Computed values

r2SCAN predicts that Hf2ZrCo3 (Cmmm) has an unscreened Drude ħω_p of 4.56 eV, a lowest unscreened intraband plasma energy over electric-field directions of 4.34 eV, a first (lowest) plasmon energy of 15.78 eV, an opaque-surface solar absorptance α_sol of 50 %, a T_lum (film thickness 10 nm) of 28 % and a hyperbolic window width of 0.00 eV.
r2SCAN predicts that Mg3NbPd4 (P4/mmm) has an unscreened Drude ħω_p of 5.30 eV, a lowest unscreened intraband plasma energy over electric-field directions of 5.10 eV, a first (lowest) plasmon energy of 9.57 eV, a LSPR quality factor −ε′/ε″ (λ = 633 nm) of 0.47, an opaque-surface solar absorptance α_sol of 32 % and a T_lum (film thickness 10 nm) of 27 %.
r2SCAN predicts that Y3Au4Ga7 (C2/m) has an unscreened Drude ħω_p of 3.89 eV, a lowest unscreened intraband plasma energy over electric-field directions of 2.99 eV, a first (lowest) plasmon energy of 14.20 eV, a LSPR quality factor −ε′/ε″ (λ = 633 nm) of 0.47, an opaque-surface solar absorptance α_sol of 35 % and a T_lum (film thickness 10 nm) of 22 %.
r2SCAN predicts that Sr2Au2In (C2/c) has an unscreened Drude ħω_p of 3.32 eV, a lowest unscreened intraband plasma energy over electric-field directions of 3.06 eV, a first (lowest) plasmon energy of 8.78 eV, a LSPR quality factor −ε′/ε″ (λ = 633 nm) of 0.98, an opaque-surface solar absorptance α_sol of 34 % and a T_lum (film thickness 10 nm) of 40 %.
r2SCAN predicts that iridium oxide (P42/mnm) has an unscreened Drude ħω_p of 3.92 eV, a lowest unscreened intraband plasma energy over electric-field directions of 3.20 eV, a first (lowest) plasmon energy of 8.73 eV, an opaque-surface solar absorptance α_sol of 60 %, a T_lum (film thickness 10 nm) of 79 % and a hyperbolic window width of 0.00 eV.
r2SCAN predicts that Ti2Mo3Si3 (Ibam) has an unscreened Drude ħω_p of 2.34 eV, a lowest unscreened intraband plasma energy over electric-field directions of 2.21 eV, a first (lowest) plasmon energy of 20.95 eV, a LSPR quality factor −ε′/ε″ (λ = 633 nm) of 0.06, an opaque-surface solar absorptance α_sol of 41 % and a T_lum (film thickness 10 nm) of 21 %.
r2SCAN gives La2Ru5Si4 (Fmmm) an unscreened Drude ħω_p of 2.06 eV, a lowest unscreened intraband plasma energy over electric-field directions of 1.92 eV, a first (lowest) plasmon energy of 16.68 eV, an opaque-surface solar absorptance α_sol of 49 %, a T_lum (film thickness 10 nm) of 25 % and a hyperbolic window width of 0.00 eV.
r2SCAN predicts that Ca6PtAg (Amm2) has an unscreened Drude ħω_p of 3.15 eV, a lowest unscreened intraband plasma energy over electric-field directions of 2.86 eV, a first (lowest) plasmon energy of 9.16 eV, a LSPR quality factor −ε′/ε″ (λ = 633 nm) of 1.4, an opaque-surface solar absorptance α_sol of 30 % and a T_lum (film thickness 10 nm) of 56 %.